DFT results

At the PBE level, PtPdAu6 in P4/mmm (-2.4% biaxial strain in the (001) plane) shows a volume of 17.1 A^3/atom. At the r2SCAN level, Ni2AsSb in P-6m2 (-1.5% uniaxial strain along [11-20]) shows a volume of 15.6 A^3/atom. According to r2SCAN, SrCaZr2O6 in Imm2 has a volume of 13.6 A^3/atom. At the PBEsol level, NbWO5 in I4mm shows a volume of 18.3 A^3/atom. At the rev-vdW-DF2 level, PtSnV2Se8 in P3m1 (-2% biaxial strain in the (0001) plane) shows a volume of 21.7 A^3/atom. According to PBEsol, Pb2ZrSnO6 in Cm (+2.4% biaxial strain in the (001) plane) has a volume of 14.5 A^3/atom. At the rigid-ion Morse (force field) level, ZnSnO3 in C2/m (+1.6% biaxial strain in the (100) plane) shows a volume of 12.3 A^3/atom. At the r2SCAN level, AlBAs2 in R3m shows a volume of 18.3 A^3/atom.